DFT results

[r²SCAN] α-Na2MoO4, +2% isotropic strain within the (001) plane: strain energy = 3.836 meV atom⁻¹, average in-plane stress (σxx + σyy)/2 (tensile > 0) = 2.188 GPa
[DFT-LDA] Heusler Rh2CuSn (Fm-3m, No. 225): D(E) averaged from about 0.2 eV below to about 0.2 eV above EF = 0.370 states/eV per atom, average electron speed at the Fermi level = 5.400 10⁵ m/s
[rigid-ion Morse (force field)] ordered Ge0.5Si0.5O2 (C2, No. 5), 75% unlike-species pairs, C2 ordering: cell volume per atom = 18 Å³ per atom
[GGA-PBEsol] H2FeO2, free-standing 2D crystal: softest optical mode frequency at q = 0 (negative if unstable) = 231.9 1/cm